| Compound | Case | Functional | Remark | Change in activation barrier due to zero-point energy [eV] |
|---|---|---|---|---|
| AlAs(110) clean surface | reaction Te (adatom) + As (top layer) → Te (top layer) + As (adatom) (an adatom's exchange into the top layer), 1.36 nm² slab cell | r²SCAN+rVV10 | its electronic state is in doubt | -0.01 |